AM05 predicts that tetragonal MnNiN2 [No. 122] (remark: doubtful: it includes the strain energy of another functional's geometry) has a formation energy per atom of -0.31 eV/atom. HSEsol+SOC gives monoclinic Mo4WAl [No. 12] (under biaxial strain of +1% in the (001) plane) a computed energy gap of 0.00 eV. HSE06 gives BeCuGaSe3 [Cc] a computed energy gap of 2.16 eV. GFN1-xTB (tight binding) gives hexagonal W2MoSe6 [No. 187] (pressurized to 2 GPa) a V/N of 19.0 Å3/atom. r2SCAN predicts that monoclinic C3H9Br2IO [No. 15] has a V/N of 14.5 Å3/atom. evGW0@r2SCAN predicts that monoclinic Se2Br [No. 12] (in the unit cell of Se2Cl) has a computed smallest valence-to-conduction band gap at the same k-point of 1.656 eV. TASK gives SrHOI [C2/m] an electron effective mass of 0.37 m_0. r2SCAN gives PbCd3S4 [Cc] an electron effective mass of 0.41 m_0. SCAN gives cubic CS2 [No. 205] (under biaxial strain of -1.6% in the (001) plane) a computed energy gap of 3.66 eV. LDA predicts that tetragonal TaCoGe [No. 93] has a computed energy gap of 0.00 eV. PBEsol predicts that a sheet of Ti2SSe3 has a density of states N(E) averaged over approximately EF ± 0.2 eV of 0.278 states/eV per atom. HSE06 gives monoclinic Mg3CdHf4Co6 [No. 6] a V/N of 15.9 Å3/atom. r2SCAN predicts that orthorhombic La4Ge2SSe [No. 65] (pressurized to 1 GPa) has a density of states N(E) averaged over approximately EF ± 0.2 eV of 0.244 states/eV per atom. GW (G₀W₀@r2SCAN) predicts that monoclinic Mg4S2I3Br [No. 8] has a computed smallest valence-to-conduction band gap at the same k-point of 4.311 eV. PET-OMat-S (machine-learned potential) predicts that orthorhombic Ta2FeIr3 [No. 65] has a bulk modulus B of 274 GPa. r2SCAN predicts that tetragonal BaSrCu2S2F2 [No. 99] has a θD^el of 322.7 K.